Calculated properties

Formula & Symmetry & System & Method & Remark & Result \\
\hline
hexagonal gallium nitride & - & nearest-neighbor Si$_{\mathrm{Ga}}$–Mn$_{\mathrm{Ga}}$ pair, charge +1, Cs symmetry, local vibrational mode: the 3rd highest of 8 & r2SCAN & may lie within the host's longitudinal optical band & proportion of the vibrational mode's kinetic energy carried by an N neighbour 1.78 Å away from the Si of the defect (greater share of 2 such neighbours) 0.36; proportion of the vibrational mode's kinetic energy carried by an N neighbour 1.78 Å away from the Si of the defect (lesser share of 2 such neighbours) 0.27; KE(defect Si)/KE(mode) 0.17 \\
Ge on Si's site near the interface of SiO2 on Si0.75Ge0.25(001) strained to Si & - & 1.2 Å into the amorphous SiO2 from interface 1, at a site bonded to 4 O & r2SCAN & one site in one model; shallow levels aren't counted & stable charge state across the Si$_{0.75}$Ge$_{0.25}$ band gap 0.00 e \\
interfacial P at coincident Ru(0001)/TaN(0001) (WC type, N-terminated) & - & most compressed Ru site substituted (one solute per 1.01 nm²), 16:13 commensurate cells, misorientation 13.9°, TaN strains 2.2% and 2.2% & r2SCAN & not checked against measurements; an idealized interface, with no sites tried inside the TaN & E$_{seg}$ relative to a substitutional site in bulk Ru (negative if bound) -0.87 eV \\
gallium oxide (Ga$_2$O$_3$) & C2/m & cleavage along a (100) plane decorated with H interstitials, β-gallia type, setting with b < c < a and β = 104°, 2 H per 1×1 surface cell (11.29 per nm²), no net charge, cut where adjacent planes are 1.83 Å apart, O outermost on both sides & r2SCAN & the guests' form in the crystal is probably only metastable & rigid decohesion energy at an opening of 2.2 Å 1.100 J m-2; unrelaxed cleavage energy at full separation 1.165 J m-2 \\
uncovered Ru(0001) substrate & - & one impact of a neutral 50 eV Ar atom, incident perpendicular to a 0 K slab, targeted 0.1 Å from the uppermost Ru atom, undeflected path passing 0.10 Å from a top Ru atom and 1.48 Å from one 2.0 Å below the top, at the instant of peak force on the projectile & r²SCAN molecular dynamics & one trajectory, not a mean & F$_{net}$ on the projectile 142.1 eV/Å; instantaneous distance of the projectile from the nearest ruthenium atom 1.31 angstrom; vertical distance of the projectile below the host's top atom (negative above it) -1.22 angstrom; projectile kinetic energy 5.56 eV \\
solid Nb(C5H15N2Si)2(NtBu)(NMe2) (C5H15N2Si has SMILES CN(C)[N-][Si](C)(C)C) & - & molecular crystal, space group P21/c, Z = 4 in the primitive cell, hypothetical structure based on the Ta analogue & rev-vdW-DF2 & this method missed its lab check on differences between like compounds; this functional's sublimation energies depend on the pseudopotentials & static energy of sublimation ΔE$_{sub}$, phonons and molecular vibrations excluded 127.4 kJ mol⁻¹; sublimation enthalpy at 298 K from the static energy with a −2RT correction 122.5 kJ mol⁻¹; static sublimation energy without molecular relaxation 132.2 kJ mol⁻¹; conformational energy change from the in-crystal to the relaxed gas-phase geometry -4.8 kJ mol⁻¹ \\
Ga on Si's site near the interface of Si3N4 on the polar faces of Al0.25Ga0.75N & - & 2.8 Å into the amorphous Si3N4 from interface 2, the N face, (000-1), of Al0.25Ga0.75N against Si3N4, at a site bonded to 4 N & HSE06 & one site in one model & net spin polarization N↑ − N↓ in charge state +1 0.00 μB; Ga–N bond length, the shortest bond of the Ga atom, in charge state +1 1.842 angstrom; IAO-based partial atomic charge on Ga at total charge +1 0.96 e \\
SiF adsorbed on Ir(100) & - & - & rev-vdW-DF2 & - & sum of net atomic Bader charges over the adsorbate 0.77 e; work function change upon adsorption at one adsorbate per 1.19 nm² 0.17 eV; highest harmonic vibrational frequency of the adsorbate 879 cm-1 \\
single Co impurity atom in H-free SiOC glass with 9% C & - & net charge -1, Fermi energy at midgap, cell average over ground-state sites & r2SCAN & not checked against measurements; the glass is a bond-switching model & solution energy relative to bulk Co 3.24 eV; insertion energy relative to an isolated Co atom -1.38 eV \\
diamond cubic silicon & Fd$\bar{3}$m & nearest-neighbor Li$_{\mathrm{i}}$–Au$_{\mathrm{Si}}$ pair, charge state 0, C_3v symmetry & PBEsol at r²SCAN's lattice & the ground state's spin is unsure & average distance between the defect Li and its 3 neighbouring Si atoms in a supercell of 64 lattice sites sampled at a single k-point 2.459 angstrom \\
Si$_3$N$_4$ on polar GaN surfaces & - & Si dangling bond (backed by three N) (charge -1; 5.2 Å into the amorphous Si3N4 from the interface at the N face (000-1) of GaN; nearest its centre are Si at 0.0 Å, N at 1.8 Å and N at 1.8 Å) in a stack & PBEsol on HSE06 geometries & atoms' shifts narrowly missed their lab check; one small model of the interface & initial-state Si 2p XPS shift produced by the defect at a single atomic site 3.5 Å from its center -0.43 eV; initial-state N 1s XPS shift produced by the defect at a single atomic site 3.6 Å from its center -0.40 eV \\
gaseous SnMe3(SMe) & - & name: (methanethiolato)trimethyltin & G0W0@ωB97X-D3(BJ)//ωB97X-D3(BJ) & not checked against measurements & binding energy of occupied level 2, counted from the highest, with levels of like energy grouped 9.8 eV; binding energy of occupied level 3, counted from the highest, with levels of like energy grouped 10.4 eV; binding energy of occupied level 4, counted from the highest, with levels of like energy grouped 12.3 eV; binding energy of occupied level 5, counted from the highest, with levels of like energy grouped 14.0 eV; binding energy of occupied level 6, counted from the highest, with levels of like energy grouped 14.3 eV; binding energy of occupied level 7, counted from the highest, with levels of like energy grouped 14.7 eV \\
γ-InSe (R3m) with N on 2% of the Se sites (3.4×10²⁰ cm⁻³) & - & bulk layered crystal, periodic array of neutral dopants, site beside 3 In (in its layer's lower half, along z), at the undoped r2SCAN+rVV10 lattice, site symmetry 3m, no spin-orbit coupling & r²SCAN on r²SCAN+rVV10 geometries & not checked against measurements; another form is close in energy, and other methods may prefer it; its carriers are neither clearly free nor bound; the valence band edge is ill-defined & calculated average energy above E$_v$ of the dopant-induced gap band in the minority-spin channel 0.14 eV; calculated minimum energy E$_{min}$ of the impurity-derived minority-spin gap states (vs. VBM) 0.08 eV; calculated in-gap IB maximum, E$_{max}$ − E$_v$ (minority spin) 0.23 eV; in-gap impurity band (IB) occupancy for minority spin 1 %; N contribution to the minority-spin impurity band in the band gap 35 %; projection of the spin-down (minority) in-gap impurity band onto the atoms adjacent to N 9 % \\
SnS-type GeSe monolayer, uncharged 180° domain wall & - & at +2% strain along the armchair axis with the other axis held, started on a row with an upper metal, two walls per 6 cells & r²SCAN+rVV10 & not checked against measurements; the wall may be at a saddle, and functionals differ widely & domain wall formation energy (< 0 when stripe domains are lower in energy) 191.81 meV/Å; maximum polar displacement between domain walls normalized to the single-domain value 1.06 \\
protonolysis reaction ZnH(C$_2$H$_5$)(g) + H$_2$(g) → ZnH$_2$(g) + C$_2$H$_6$(g) & - & - & CCSD(T)//ωB97X-D3(BJ) & the same calculation in ωB97M-V missed its lab check on activation energies; its basis overbinds saddles with such heavy atoms, so the barrier is probably too low & ΔH‡(298 K) relative to separated reactants on the singlet surface 162.0 kJ mol⁻¹ \\
4H-silicon carbide & - & nearest-neighbor Be$_{\mathrm{Si}}$–As$_{\mathrm{Si}}$ pair, most stable configuration of each charge state & HSE06 & its two charges lie on unlike sites or axes; not checked against measurements & Fermi level above E$_V$ at which the stable charge state changes between 0 and -1, for a hydrostatic volume change of -1.5% 0.768 eV; Fermi level above E$_V$ at which the stable charge state changes between 0 and -1, for a hydrostatic volume change of +1.5% 0.795 eV; CTL (0/-1) referenced to the valence band edge, -2% in-plane biaxial strain on (001) 0.718 eV; CTL (0/-1) referenced to the valence band edge, +2% in-plane biaxial strain on (001) 0.719 eV; ε(0/-1) − E$_{VBM}$ for the lowest-energy orientation under [100] uniaxial stress at -1% strain 0.727 eV; ε(0/-1) − E$_{VBM}$ for the lowest-energy orientation under [100] uniaxial stress at +1% strain 0.760 eV \\